First-principles data

compound & symmetry & method & compression modulus [GPa] \\
\hline
tetragonal AgRbSn$_3$ & I4mm & r²SCAN+rVV10 & 43 \\
orthorhombic AlHf$_4$Re$_3$ & Pmmm & r2SCAN meta-GGA & 186 \\